Relaxed structures from a DFT study of interstitial Pd at the 30° Shockley partial in Si (Fd-3m)

They can include metastable forms and reference structures, such as a clean host or a free molecule. Learned potentials proposed many of the starting structures, and made any amorphous part.

The defect in the perfect supercell (PdSi576), relaxed in r2SCAN:
577
Lattice="20.0042 -18.8602 0 20.0042 18.8602 0 0 0 15.3993" pbc="T T T"
Si 22.228 -15.718 -0.002
Si 15.559 -13.36 -0.002
Si 17.782 -12.574 -0.002
Si 24.447 -12.574 -0.002
Si 17.781 -10.217 -0.002
Si 24.443 -10.219 -0.001
Si 13.337 -9.432 -0.002
Si 20.003 -9.43 -0.001
Si 26.654 -9.417 0
Si 13.337 -7.075 -0.002
Si 20.004 -7.073 -0.001
Si 26.673 -7.065 -0.001
Si 8.892 -6.289 -0.002
Si 15.559 -6.288 -0.002
Si 22.226 -6.286 -0.001
Si 28.896 -6.283 -0.002
Si 15.56 -3.931 -0.002
Si 22.227 -3.929 -0.001
Si 35.569 -3.922 -0.002
Si 11.115 -3.148 -0.002
Si 17.782 -3.144 -0.001
Si 24.449 -3.141 -0.001
Si 31.119 -3.143 -0.002
Si 17.782 -0.786 -0.002
Si 24.45 -0.784 -0.002
Si 20.005 0 -0.002
Si 26.673 0 -0.002
Si 20.005 2.357 -0.002
Si 26.673 2.358 -0.002
Si 15.56 3.142 -0.002
Si 22.228 3.144 -0.002
Si 28.896 3.143 -0.002
Si 35.564 3.143 -0.002
Si 15.561 5.5 -0.002
Si 22.229 5.501 -0.002
Si 28.896 5.5 -0.002
Si 11.133 6.273 -0.002
Si 17.784 6.286 -0.002
Si 24.451 6.286 -0.002
Si 31.118 6.286 -0.002
Pd 8.897 7.854 0.005
Si 13.407 9.454 -0.002
Si 18.894 -15.717 1.923
Si 18.893 -13.36 1.924
Si 25.555 -13.362 1.923
Si 14.448 -12.575 1.923
Si 21.115 -12.574 1.924
Si 14.448 -10.218 1.923
Si 21.112 -10.216 1.924
Si 10.003 -9.432 1.923
Si 16.669 -9.431 1.923
Si 23.334 -9.429 1.923
Si 30.016 -9.417 1.938
Si 10.003 -7.074 1.923
Si 16.67 -7.074 1.923
Si 23.337 -7.072 1.924
Si 30.007 -7.065 1.923
Si 12.226 -6.289 1.923
Si 18.893 -6.287 1.923
Si 25.559 -6.282 1.923
Si 32.232 -6.284 1.924
Si 5.558 -3.932 1.924
Si 12.227 -3.933 1.924
Si 18.893 -3.929 1.923
Si 25.56 -3.926 1.924
Si 32.232 -3.927 1.924
Si 7.78 -3.147 1.924
Si 14.448 -3.145 1.923
Si 21.116 -3.143 1.923
Si 27.784 -3.142 1.924
Si 34.454 -3.141 1.924
Si 1.112 -0.787 1.924
Si 7.78 -0.791 1.925
Si 14.449 -0.788 1.923
Si 21.116 -0.786 1.923
Si 27.784 -0.785 1.923
Si 34.454 -0.785 1.923
Si 3.334 -0.003 1.924
Si 10.006 -0.015 1.928
Si 16.671 -0.001 1.923
Si 23.338 0.001 1.923
Si 30.007 0 1.923
Si 36.676 0 1.923
Si 10.011 2.34 1.935
Si 3.333 2.355 1.924
Si 16.672 2.357 1.923
Si 23.339 2.358 1.923
Si 30.007 2.357 1.923
Si 36.675 2.357 1.923
Si 5.555 3.14 1.924
Si 12.229 3.14 1.925
Si 18.894 3.143 1.923
Si 25.562 3.143 1.923
Si 32.23 3.143 1.923
Si 12.229 5.498 1.929
Si 18.895 5.501 1.923
Si 25.562 5.501 1.923
Si 32.23 5.5 1.923
Si 7.771 6.274 1.938
Si 14.452 6.285 1.925
Si 21.117 6.287 1.923
Si 27.785 6.286 1.923
Si 14.467 8.643 1.935
Si 21.119 8.644 1.924
Si 27.785 8.643 1.923
Si 16.685 9.431 1.928
Si 23.341 9.429 1.923
Si 16.675 11.789 1.925
Si 23.34 11.786 1.923
Si 18.897 12.574 1.924
Si 25.562 12.571 1.924
Si 18.895 14.931 1.924
Si 21.117 15.716 1.924
Si 27.736 -10.182 2.005
Si 20.004 -16.504 3.849
Si 22.227 -15.718 3.849
Si 15.559 -13.36 3.848
Si 22.224 -13.36 3.85
Si 17.781 -12.574 3.848
Si 24.447 -12.575 3.85
Si 11.114 -10.217 3.848
Si 17.779 -10.217 3.848
Si 13.336 -9.432 3.848
Si 20.001 -9.43 3.849
Si 13.337 -7.075 3.848
Si 20.003 -7.073 3.849
Si 8.892 -6.289 3.849
Si 15.559 -6.288 3.848
Si 22.226 -6.286 3.848
Si 28.896 -6.283 3.85
Si 8.892 -3.932 3.849
Si 15.56 -3.931 3.848
Si 22.227 -3.928 3.848
Si 28.895 -3.926 3.85
Si 35.565 -3.929 3.849
Si 4.447 -3.145 3.849
Si 17.782 -3.144 3.848
Si 24.448 -3.14 3.849
Si 31.119 -3.142 3.849
Si 4.447 -0.787 3.848
Si 17.782 -0.786 3.848
Si 24.45 -0.783 3.848
Si 31.119 -0.785 3.848
Si 37.787 -0.786 3.848
Si 0.001 -0.001 3.849
Si 6.669 -0.002 3.849
Si 13.339 -0.003 3.849
Si 20.005 0 3.848
Si 26.673 0.001 3.848
Si 33.342 0 3.848
Si 6.669 2.356 3.849
Si 13.339 2.354 3.85
Si 20.005 2.358 3.848
Si 26.673 2.358 3.848
Si 33.341 2.357 3.848
Si 15.561 3.142 3.849
Si 22.227 3.144 3.848
Si 28.896 3.143 3.848
Si 35.564 3.143 3.848
Si 15.563 5.5 3.85
Si 22.229 5.501 3.848
Si 28.896 5.5 3.848
Si 11.116 6.285 3.85
Si 17.786 6.286 3.85
Si 24.451 6.286 3.848
Si 31.118 6.286 3.848
Si 24.452 8.644 3.848
Si 26.674 9.429 3.848
Si 13.338 11.788 3.849
Si 20.008 11.788 3.849
Si 26.674 11.786 3.849
Si 15.561 12.574 3.849
Si 22.23 12.573 3.849
Si 22.229 14.93 3.849
Si 17.783 15.717 3.849
Si 24.43 -10.217 3.856
Si 26.637 -9.405 3.904
Si 26.667 -7.053 3.856
Si 11.116 -3.15 3.85
Si 11.118 -0.795 3.853
Si 8.892 3.14 3.85
Si 8.896 5.498 3.852
Si 11.118 8.641 3.852
Si 17.791 8.644 3.853
Si 13.34 9.43 3.85
Si 20.012 9.43 3.85
Si 18.893 -15.718 5.773
Si 18.891 -13.361 5.774
Si 25.561 -13.36 5.773
Si 14.447 -12.575 5.773
Si 21.113 -12.574 5.774
Si 14.446 -10.218 5.773
Si 21.106 -10.216 5.777
Si 27.786 -10.218 5.787
Si 10.003 -9.432 5.773
Si 16.667 -9.431 5.772
Si 23.326 -9.428 5.78
Si 10.004 -7.075 5.773
Si 16.67 -7.074 5.773
Si 23.335 -7.07 5.775
Si 30.007 -7.072 5.773
Si 12.226 -6.291 5.774
Si 18.892 -6.286 5.773
Si 25.555 -6.275 5.78
Si 32.23 -6.287 5.773
Si 5.559 -3.93 5.773
Si 12.227 -3.934 5.775
Si 18.893 -3.929 5.773
Si 25.558 -3.92 5.776
Si 32.23 -3.929 5.773
Si 7.781 -3.145 5.773
Si 14.449 -3.146 5.774
Si 21.115 -3.142 5.773
Si 27.783 -3.14 5.774
Si 34.453 -3.144 5.773
Si 1.113 -0.787 5.773
Si 7.781 -0.788 5.773
Si 14.45 -0.788 5.774
Si 21.116 -0.785 5.773
Si 27.784 -0.784 5.774
Si 34.453 -0.786 5.773
Si 3.335 -0.001 5.773
Si 10.004 -0.004 5.774
Si 16.672 -0.001 5.774
Si 23.338 0.003 5.772
Si 30.007 0.001 5.773
Si 36.675 -0.001 5.773
Si 3.335 2.357 5.773
Si 10.004 2.354 5.774
Si 16.672 2.357 5.774
Si 23.339 2.36 5.773
Si 30.007 2.358 5.773
Si 36.675 2.356 5.773
Si 5.557 3.142 5.773
Si 12.226 3.142 5.773
Si 18.895 3.143 5.774
Si 25.562 3.144 5.773
Si 32.23 3.143 5.773
Si 12.227 5.5 5.774
Si 18.896 5.5 5.774
Si 25.563 5.501 5.773
Si 32.229 5.5 5.773
Si 7.78 6.284 5.774
Si 14.45 6.286 5.773
Si 21.118 6.287 5.774
Si 27.785 6.286 5.773
Si 14.452 8.644 5.774
Si 21.121 8.644 5.775
Si 27.786 8.643 5.773
Si 10.005 9.431 5.774
Si 16.675 9.43 5.774
Si 23.343 9.43 5.774
Si 16.673 11.788 5.773
Si 23.341 11.787 5.774
Si 18.895 12.573 5.773
Si 25.563 12.573 5.773
Si 18.895 14.931 5.773
Si 21.117 15.716 5.773
Si 20.005 -16.503 7.698
Si 22.227 -15.718 7.698
Si 15.558 -13.361 7.698
Si 22.226 -13.36 7.698
Si 17.779 -12.575 7.698
Si 24.449 -12.574 7.698
Si 11.114 -10.218 7.698
Si 17.775 -10.217 7.698
Si 24.446 -10.217 7.698
Si 13.336 -9.433 7.698
Si 19.995 -9.429 7.699
Si 26.668 -9.427 7.699
Si 13.338 -7.076 7.698
Si 20.001 -7.072 7.698
Si 26.672 -7.069 7.698
Si 8.893 -6.288 7.698
Si 15.559 -6.288 7.698
Si 22.223 -6.284 7.698
Si 28.896 -6.285 7.698
Si 8.893 -3.931 7.698
Si 15.56 -3.931 7.698
Si 22.225 -3.926 7.698
Si 28.895 -3.928 7.698
Si 35.564 -3.93 7.698
Si 4.447 -3.144 7.698
Si 11.116 -3.147 7.698
Si 17.782 -3.144 7.698
Si 24.446 -3.135 7.698
Si 31.118 -3.143 7.698
Si 4.447 -0.787 7.698
Si 11.116 -0.79 7.698
Si 17.783 -0.787 7.698
Si 24.448 -0.779 7.698
Si 31.118 -0.786 7.698
Si 37.787 -0.787 7.698
Si 0.001 -0.001 7.698
Si 6.67 -0.001 7.698
Si 13.338 -0.002 7.698
Si 20.005 0 7.698
Si 26.672 0.002 7.698
Si 33.341 -0.001 7.698
Si 6.669 2.356 7.698
Si 13.338 2.356 7.698
Si 20.006 2.357 7.698
Si 26.673 2.359 7.698
Si 33.341 2.357 7.698
Si 8.892 3.141 7.698
Si 15.56 3.143 7.698
Si 22.228 3.144 7.698
Si 28.896 3.143 7.698
Si 35.563 3.142 7.698
Si 8.891 5.5 7.698
Si 15.561 5.5 7.698
Si 22.23 5.501 7.698
Si 28.896 5.5 7.698
Si 11.114 6.286 7.698
Si 17.784 6.286 7.698
Si 24.452 6.287 7.698
Si 31.118 6.286 7.698
Si 11.115 8.645 7.698
Si 17.786 8.644 7.698
Si 24.454 8.644 7.698
Si 13.339 9.43 7.698
Si 20.008 9.43 7.698
Si 26.676 9.429 7.698
Si 13.338 11.787 7.698
Si 20.007 11.788 7.698
Si 26.674 11.786 7.698
Si 15.56 12.573 7.698
Si 22.229 12.573 7.698
Si 22.229 14.931 7.698
Si 17.783 15.716 7.698
Si 18.893 -15.718 9.623
Si 18.891 -13.361 9.622
Si 25.561 -13.36 9.623
Si 14.447 -12.575 9.623
Si 21.113 -12.574 9.622
Si 14.446 -10.218 9.624
Si 21.107 -10.216 9.62
Si 27.786 -10.218 9.611
Si 10.003 -9.432 9.623
Si 16.668 -9.431 9.624
Si 23.326 -9.428 9.617
Si 10.004 -7.075 9.623
Si 16.67 -7.074 9.623
Si 23.335 -7.07 9.622
Si 30.007 -7.072 9.623
Si 12.226 -6.291 9.622
Si 18.892 -6.286 9.624
Si 25.555 -6.276 9.617
Si 32.23 -6.287 9.623
Si 5.559 -3.93 9.623
Si 12.227 -3.934 9.622
Si 18.893 -3.929 9.623
Si 25.558 -3.92 9.62
Si 32.23 -3.929 9.623
Si 7.781 -3.145 9.623
Si 14.449 -3.146 9.623
Si 21.115 -3.142 9.624
Si 27.783 -3.14 9.622
Si 34.453 -3.144 9.623
Si 1.113 -0.787 9.623
Si 7.781 -0.788 9.623
Si 14.45 -0.788 9.622
Si 21.116 -0.785 9.623
Si 27.784 -0.784 9.623
Si 34.453 -0.786 9.623
Si 3.335 -0.001 9.623
Si 10.004 -0.004 9.622
Si 16.672 -0.001 9.623
Si 23.338 0.003 9.624
Si 30.007 0 9.623
Si 36.675 -0.001 9.623
Si 3.335 2.357 9.623
Si 10.004 2.354 9.622
Si 16.672 2.357 9.623
Si 23.339 2.36 9.624
Si 30.007 2.358 9.623
Si 36.675 2.356 9.623
Si 5.557 3.142 9.623
Si 12.226 3.141 9.623
Si 18.895 3.143 9.623
Si 25.562 3.144 9.623
Si 32.23 3.143 9.623
Si 12.227 5.499 9.621
Si 18.896 5.5 9.622
Si 25.563 5.501 9.623
Si 32.229 5.5 9.623
Si 7.78 6.285 9.623
Si 14.45 6.286 9.623
Si 21.118 6.287 9.623
Si 27.785 6.286 9.623
Si 14.452 8.644 9.622
Si 21.121 8.644 9.621
Si 27.786 8.643 9.623
Si 10.005 9.431 9.623
Si 16.675 9.43 9.622
Si 23.343 9.43 9.622
Si 16.673 11.788 9.623
Si 23.341 11.787 9.623
Si 18.895 12.573 9.623
Si 25.563 12.572 9.623
Si 18.895 14.931 9.623
Si 21.117 15.716 9.623
Si 20.004 -16.504 11.548
Si 22.227 -15.718 11.547
Si 15.559 -13.36 11.548
Si 22.224 -13.36 11.546
Si 17.781 -12.574 11.548
Si 24.447 -12.575 11.546
Si 11.114 -10.217 11.548
Si 17.779 -10.217 11.548
Si 24.431 -10.217 11.541
Si 13.336 -9.432 11.549
Si 20.001 -9.43 11.548
Si 26.639 -9.406 11.496
Si 13.337 -7.075 11.548
Si 20.003 -7.073 11.548
Si 26.668 -7.054 11.541
Si 8.892 -6.289 11.548
Si 15.559 -6.288 11.548
Si 22.226 -6.286 11.548
Si 28.896 -6.283 11.547
Si 8.892 -3.932 11.547
Si 15.56 -3.931 11.548
Si 22.227 -3.928 11.548
Si 28.895 -3.926 11.546
Si 35.565 -3.929 11.548
Si 11.116 -3.15 11.546
Si 4.447 -3.145 11.547
Si 17.782 -3.144 11.548
Si 24.448 -3.14 11.548
Si 31.119 -3.142 11.548
Si 4.447 -0.787 11.547
Si 11.118 -0.795 11.543
Si 17.782 -0.786 11.548
Si 24.45 -0.783 11.548
Si 31.119 -0.785 11.548
Si 37.787 -0.786 11.547
Si 0.001 -0.001 11.547
Si 6.669 -0.002 11.547
Si 13.339 -0.003 11.547
Si 20.005 0 11.548
Si 26.673 0.001 11.548
Si 33.342 0 11.548
Si 6.669 2.355 11.547
Si 13.339 2.354 11.547
Si 20.005 2.358 11.548
Si 26.673 2.358 11.548
Si 33.341 2.357 11.548
Si 8.892 3.14 11.546
Si 15.561 3.142 11.547
Si 22.227 3.144 11.548
Si 28.896 3.143 11.548
Si 35.564 3.143 11.548
Si 8.896 5.498 11.544
Si 15.563 5.5 11.547
Si 22.229 5.501 11.548
Si 28.896 5.5 11.548
Si 11.116 6.285 11.546
Si 17.786 6.286 11.547
Si 24.451 6.286 11.548
Si 31.118 6.286 11.548
Si 11.119 8.641 11.544
Si 17.792 8.644 11.543
Si 24.452 8.644 11.548
Si 13.34 9.43 11.546
Si 20.012 9.43 11.546
Si 26.674 9.429 11.548
Si 13.338 11.788 11.547
Si 20.008 11.788 11.547
Si 26.674 11.786 11.548
Si 15.561 12.574 11.547
Si 22.23 12.573 11.547
Si 22.229 14.93 11.547
Si 17.783 15.717 11.548
Si 27.739 -10.184 13.396
Si 18.894 -15.717 13.473
Si 18.893 -13.36 13.473
Si 25.555 -13.362 13.473
Si 14.448 -12.575 13.473
Si 21.115 -12.574 13.472
Si 14.448 -10.218 13.473
Si 21.113 -10.216 13.472
Si 10.003 -9.432 13.473
Si 16.669 -9.431 13.473
Si 23.334 -9.429 13.473
Si 10.003 -7.074 13.473
Si 16.671 -7.074 13.473
Si 23.338 -7.072 13.473
Si 30.007 -7.065 13.473
Si 12.226 -6.289 13.473
Si 18.893 -6.287 13.473
Si 25.559 -6.283 13.473
Si 32.232 -6.283 13.472
Si 5.558 -3.932 13.472
Si 12.227 -3.933 13.473
Si 18.893 -3.93 13.473
Si 25.56 -3.926 13.472
Si 32.232 -3.927 13.473
Si 7.78 -3.148 13.472
Si 14.448 -3.145 13.473
Si 21.116 -3.143 13.473
Si 27.784 -3.142 13.472
Si 34.455 -3.141 13.473
Si 1.112 -0.787 13.472
Si 7.78 -0.791 13.471
Si 14.449 -0.788 13.473
Si 21.116 -0.786 13.473
Si 27.784 -0.785 13.473
Si 34.454 -0.785 13.473
Si 3.334 -0.003 13.472
Si 10.006 -0.015 13.468
Si 16.671 -0.001 13.473
Si 23.338 0.001 13.473
Si 30.007 0 13.473
Si 36.676 0.001 13.473
Si 10.011 2.339 13.461
Si 3.333 2.354 13.472
Si 16.672 2.357 13.473
Si 23.339 2.358 13.473
Si 30.007 2.357 13.473
Si 36.675 2.358 13.473
Si 5.555 3.14 13.472
Si 12.228 3.14 13.471
Si 18.894 3.143 13.473
Si 25.562 3.143 13.473
Si 32.23 3.143 13.473
Si 12.229 5.498 13.467
Si 18.895 5.501 13.473
Si 25.562 5.501 13.473
Si 32.23 5.5 13.473
Si 7.771 6.272 13.459
Si 14.452 6.285 13.471
Si 21.117 6.287 13.473
Si 27.785 6.286 13.473
Si 14.467 8.643 13.461
Si 21.119 8.644 13.472
Si 27.785 8.643 13.473
Si 10.013 9.443 13.459
Si 16.685 9.431 13.468
Si 23.341 9.429 13.473
Si 16.675 11.789 13.471
Si 23.34 11.786 13.473
Si 18.897 12.574 13.472
Si 25.562 12.571 13.473
Si 18.895 14.931 13.472
Si 21.117 15.716 13.472
Si 20.006 -16.502 15.398
Si 22.226 -13.36 15.398
Si 11.114 -10.217 15.398
Si 8.892 -3.932 15.398
Si 28.896 -3.927 15.398
Si 4.444 -3.15 15.398
Si 4.441 -0.794 15.398
Si 11.117 -0.791 15.398
Si 31.119 -0.786 15.398
Si 37.789 -0.783 15.398
Si 0.002 0.001 15.398
Si 6.664 -0.014 15.398
Si 13.338 -0.002 15.398
Si 33.342 0 15.398
Si 6.655 2.34 15.398
Si 13.338 2.355 15.398
Si 33.341 2.357 15.398
Si 8.892 3.069 15.398
Si 8.892 5.397 15.397
Si 17.787 8.643 15.398
Si 24.452 8.644 15.398
Si 11.211 8.678 15.397
Si 20.009 9.429 15.398
Si 26.674 9.429 15.398
Si 13.348 11.806 15.398
Si 20.006 11.787 15.398
Si 26.674 11.786 15.398
Si 15.571 12.583 15.398
Si 22.228 12.571 15.398
Si 22.226 14.928 15.398
Si 17.787 15.721 15.398
